Ca2MgZn2 in Cmmm was studied in DFT-r2SCAN, where its resistivity times mean free path along worst axis equals 23.4 ×10⁻¹⁶ Ω m².
Within DFT-r2SCAN, Na6Mg2(CO3)4(SO4) in Fd-3 is found to have a gap slope with pressure of 54.8 meV/GPa, a theoretical gap slope with log volume of -3.48 eV, a theoretical least direct gap slope with log volume of -3.48 eV and a hydrostatic bulk modulus of 63.4 GPa.
Within r2SCAN+rVV10, Cs5PaSe5 in C2 is found to have a theoretical least direct gap with spin-orbit coupling of 1.60 eV.
AgAu2Zn in Immm was studied in DFT-r2SCAN, where its unscreened plasma energy of free electrons equals 8.19 eV, its least unscreened plasma energy over polarisations equals 7.92 eV, its plasmonic quality −ε1/ε2 at 633 nm equals 2.1, its sunlight absorbed by an opaque piece equals 20 %, its daylight through a 10 nm film equals 40 % and its width of hyperbolic range equals 0.00 eV.
Sr4Zn3Si in Pmm2 was studied in DFT-r2SCAN, where its plasma frequency equals 2.65 eV, its rms Fermi velocity equals 3.59 ×10⁵ m/s, its resistivity times mean free path equals 27.8 ×10⁻¹⁶ Ω m², its lowest plasma frequency equals 1.25 eV, its highest plasma frequency equals 3.38 eV and its resistivity times mean free path along best axis equals 18.3 ×10⁻¹⁶ Ω m².
Ca3YPt8 in R3m was studied in DFT-r2SCAN, where its mean Bader charge (Ca) equals 1.41 e, its mean Bader charge (Y) equals 1.82 e and its mean Bader charge (Pt) equals -0.75 e.
Fr2SiSe4 in C2/m was studied in r2SCAN+rVV10, where its theoretical least direct gap equals 2.23 eV, its theoretical band gap with spin-orbit coupling equals 2.17 eV and its theoretical least direct gap with spin-orbit coupling equals 2.20 eV.
Within DFT-r2SCAN, YAg2SnS4 in P2/m is found to have a plasma frequency of 3.24 eV, a rms Fermi velocity of 7.27 ×10⁵ m/s, a resistivity times mean free path of 34.7 ×10⁻¹⁶ Ω m², a lowest plasma frequency of 2.49 eV, a highest plasma frequency of 3.85 eV and a resistivity times mean free path along best axis of 25.4 ×10⁻¹⁶ Ω m².